Simulation summary

rhombohedral Al2GaInO6 (R3), -3.6% isotropic strain within the (10-10) plane by DFT-LDA → theoretical min. direct gap 3.594 eV
In4P3As (Amm2) by DFT-LDA (remark: doubtful: the gap is so narrow that the bands may be inverted) → average electron effective mass 0.02 mₑ
orthorhombic GeMgO2 (Pnma) by DFT-LDA → average electron effective mass 0.58 mₑ
Cd4MgSe5 (I-4m2) by DFT (PBEsol) → average electron effective mass 0.08 mₑ
orthorhombic O4TaTi (Cmmm) by revPBE → D(E) averaged from about 0.2 eV below to about 0.2 eV above E_F 0.503 states/eV per atom, spin polarization near E_F 49.75 %, largest local spin magnetic moment μ_spin 0.395 Bohr magnetons
InGa2N3 (I-4m2), +2% uniaxial strain along [001], other dimensions held by DFT (PBE) → theoretical energy gap 0.4 eV
Ga2AlAsSb2 (P3m1) by PBEsol+D3(BJ) → theoretical energy gap 0.0 eV
lead selenide, two-dimensional (2D) nanosheet, under an in-plane biaxial strain of -1% by DFT-LDA → lowest zone-centre optic mode frequency (negative when imaginary) 39.27 1/cm
monoclinic Hf3N5Zr2 (C2/m), -0.8% [001] uniaxial strain by DFT (PBE) → theoretical energy gap 0.0 eV
ZnO (P63mc) by HSE06+D3(BJ)-ATM → theoretical energy gap 2.3 eV [experiment: ZnO (phase not stated): band gap = 3.2 eV (probably optical gap)]
hexagonal MoSeTe (P-6m2), -1% isotropic strain within the (0001) plane by B3LYP → theoretical energy gap 1.4 eV
Ga3AsSb2 (P3m1) by SevenNet-0 (machine-learned potential) → mean atomic volume 28 Å3/atom